InGaPAs (P3m1) / GW (G0W0 from PBE) / calculated band gap 0.81 eV